Crystal	Case	Theory	Remark	Result
gaseous ZrCl(NMe2)	name: chloro(dimethylamido)zirconium	ωB97X-D3(BJ)	a ground state's spin is unsure	Zr-Cl distance 2.374 Å; Zr-N distance 2.008 Å; Cl-Zr-N angle 131 degrees
gas-phase ligand exchange between ZrF₄ and SiH₂Cl₂ to form ZrClF₃ and SiH₂ClF	-	ωB97X-D3(BJ)	-	Zr-Cl distance (new bond in the first product) 2.34 Å; Zr-Cl Mayer bond order (new bond in the first product) 1.04; Hirshfeld charge on the Zr in the first product 0.96 e; Si-F distance (new bond in the second product) 1.59 Å; Si-F Mayer bond order (new bond in the second product) 1.11; Hirshfeld charge on the Si in the second product 0.44 e
gaseous ZrCl(OMe)2⁻	singlet, anion of: chlorodimethoxozirconium	ωB97X-D3(BJ)	-	Zr-Cl distance 2.437 Å; Zr-O distance (center to ligand) 1.940 Å; smallest Cl-Zr-O angle 120 degrees; largest Cl-Zr-O angle 121 degrees; O-Zr-O angle 118 degrees
transition state of the gas-phase ligand exchange ZrCl4 + SiH3N(CH3)2 → Zr(N(CH3)2)Cl3 + SiH3Cl	singlet path	ωB97X-D3(BJ)	-	Zr-Cl distance (breaking bond) 2.70 Å; Zr-Cl Mayer bond order (breaking bond) 0.39; Si-N distance (breaking bond) 2.31 Å; Si-N Mayer bond order (breaking bond) 0.34; Zr-N distance (forming bond) 2.08 Å; Zr-N Mayer bond order (forming bond) 0.76